crystal, symmetry, system, method, remark, result
orthorhombic NiCu₂(100), Immm, film thickness 5.0 Å, r²SCAN, -, density of states within about 0.2 eV of the Fermi level 1.051 states/eV per atom
rock-salt ZrN, Fm-3m, "(110) surface, 6.4 Å film", DFT-LDA, -, density of states within about 0.2 eV of the Fermi level 0.433 states/eV per atom
orthorhombic Hf₂Ta₃C₅(010), Immm, film thickness 4.5 Å, GGA-PBE, doubtful, density of states within about 0.2 eV of the Fermi level 0.237 states/eV per atom
D022-TiGa₃(100), I4/mmm, film thickness 9.5 Å, GGA-PBEsol, -, density of states within about 0.2 eV of the Fermi level 0.735 states/eV per atom
PtCuAl2, P21, -, GGA-PBEsol, -, density of states within about 0.2 eV of the Fermi level 0.256 states/eV per atom
α-ZrSi(010), -, film thickness 7.5 Å, PW91, -, density of states within about 0.2 eV of the Fermi level 0.470 states/eV per atom
rhombohedral Mg₂NiZnSn₂(112̄0), R3m, film thickness 6.5 Å, DFT-LDA, -, density of states within about 0.2 eV of the Fermi level 0.475 states/eV per atom
orthorhombic GeC, Imm2, "nanosheet, 1 monolayer", vdW-DF-cx, doubtful, density of states within about 0.2 eV of the Fermi level 0.307 states/eV per atom
Na2LiNi3O6, P-1, "(001) surface, 18.6 Å film", GGA-PBEsol, doubtful, density of states within about 0.2 eV of the Fermi level 0.220 states/eV per atom; spin polarisation near the Fermi level 94.42 %
RuNiSi4, -, "(101) film, about 13 Å thick ({111} on the underlying cubic axes), with Al for the outermost Si", GGA-PBEsol, -, density of states within about 0.2 eV of the Fermi level 0.425 states/eV per atom
BaCu₂As₂, -, "slab model of the (101) surface, thickness t ≈ 8 Å (ordered-cell indices), Sb substitution at the outermost As sites", optB88-vdW, -, density of states within about 0.2 eV of the Fermi level 0.478 states/eV per atom
cubic CoFe(110), Pm3̄m, film thickness 9.9 Å, GGA-PBEsol, -, density of states within about 0.2 eV of the Fermi level 0.679 states/eV per atom; spin polarisation near the Fermi level -54.77 %; largest spin moment on one atom 2.837 μB
hexagonal HfVN₂(112̄0), P6̄m2, film thickness 7.4 Å, GGA-PBEsol, -, density of states within about 0.2 eV of the Fermi level 0.675 states/eV per atom
tetragonal SrSnP(100), P4/nmm, film thickness 6.5 Å, PW91, -, density of states within about 0.2 eV of the Fermi level 0.240 states/eV per atom
ScAg, -, "slab model of the (110) surface, t ≈ 10 Å, outermost Sc atoms replaced with Zn", GGA-PBEsol, -, density of states within about 0.2 eV of the Fermi level 0.525 states/eV per atom
hexagonal NbVN₂(112̄0), P6̄m2, film thickness 7.2 Å, GGA-PBEsol, -, density of states within about 0.2 eV of the Fermi level 0.683 states/eV per atom
orthorhombic PtNi₂, Immm, -, vdW-DF-C09, -, density of states within about 0.2 eV of the Fermi level 1.532 states/eV per atom; mean Fermi velocity 2.651 10⁵ m/s; spin polarisation near the Fermi level -68.38 %; largest spin moment on one atom 0.668 μB
cubic EuTe, Fm3̄m, -, revPBE, doubtful, density of states within about 0.2 eV of the Fermi level 0.035 states/eV per atom; spin polarisation near the Fermi level 98.50 %
orthorhombic GaAl, Aem2, -, GGA-PBEsol, -, density of states within about 0.2 eV of the Fermi level 0.170 states/eV per atom
rock-salt TiN(110), Fm3̄m, film thickness 7.5 Å, BLYP, -, density of states within about 0.2 eV of the Fermi level 0.563 states/eV per atom
B1 ZrC(001), -, film thickness 11.8 Å, WC, -, density of states within about 0.2 eV of the Fermi level 0.174 states/eV per atom
tetragonal RuFe₂Ni, P4/mmm, -, r²SCAN, -, density of states within about 0.2 eV of the Fermi level 0.925 states/eV per atom; mean Fermi velocity 2.524 10⁵ m/s; spin polarisation near the Fermi level -46.72 %; largest spin moment on one atom 3.245 μB
Co3Ge2, P-6m2, -, GGA-PBE, -, density of states within about 0.2 eV of the Fermi level 0.902 states/eV per atom; spin polarisation near the Fermi level -32.11 %; largest spin moment on one atom 0.909 μB
cubic CrFeCoZn(110), F4̄3m, film thickness 8.2 Å, GGA-PBEsol, doubtful, density of states within about 0.2 eV of the Fermi level 1.120 states/eV per atom; spin polarisation near the Fermi level -18.29 %
ZrTiN2, Pmmn, "(001) surface, 12.4 Å film", GGA-PBEsol, -, density of states within about 0.2 eV of the Fermi level 0.491 states/eV per atom
orthorhombic Hf₂ZrCN₂, Imm2, -, GGA-PBEsol, -, density of states within about 0.2 eV of the Fermi level 0.263 states/eV per atom
MnP-type PdSi(001), -, film thickness 12.2 Å, GGA-PBE, -, density of states within about 0.2 eV of the Fermi level 0.403 states/eV per atom
L11 PtPd, -, -, GGA-PBEsol, -, density of states within about 0.2 eV of the Fermi level 1.837 states/eV per atom; mean Fermi velocity 3.490 10⁵ m/s
tetragonal GaSb, I4̄m2, -, AM05, -, density of states within about 0.2 eV of the Fermi level 0.403 states/eV per atom; mean Fermi velocity 11.91 10⁵ m/s
Fe2Co4Ni, -, "(100) film, about 10 Å thick (on the ordered crystal's own axes)", r²SCAN, -, density of states within about 0.2 eV of the Fermi level 0.787 states/eV per atom; spin polarisation near the Fermi level -64.75 %; largest spin moment on one atom 3.002 μB
tetragonal Ni₂ZnGa(110), P4/mmm, film thickness 10.1 Å, GGA-PBEsol, -, density of states within about 0.2 eV of the Fermi level 0.564 states/eV per atom
tetragonal NbRu₂Al(110), P4/mmm, film thickness 8.8 Å, DFT-LDA, -, density of states within about 0.2 eV of the Fermi level 0.589 states/eV per atom